Computed values

formula; system; method; remark; result
*CHCHO → *CCHO + *H over Mo(321); -; r2SCAN+rVV10//rev-vdW-DF2; not checked against measurements; reaction energy (each species adsorbed separately) -0.79 eV
bare Ru(0001) surface; "reaction AlCl3 → AlCl2* + Cl* at a full inhibitor layer of aniline (bound by aniline → C6H6N* + ½ H2; 1.9 per nm²), lateral cell area: 1.57 nm²"; r2SCAN+rVV10; not checked against measurements; reaction energy (from the separated reactants to the adsorbed products) -3.80 eV
the reaction CH2CHCHCH2O* → CH2CHCHCH2* + O* on Rh(111); -; RPBE//rev-vdW-DF2; not checked against measurements; reaction energy (each species adsorbed separately) -0.62 eV
Sc(CH3C(CH2)CH3)I2* → ScI2* + CH3C(CH2)CH3* on the Al/Sc-terminated Al3Sc(111) surface; -; rev-vdW-DF2; this method puts whole depositions too far uphill; reaction energy (each species adsorbed separately) 0.42 eV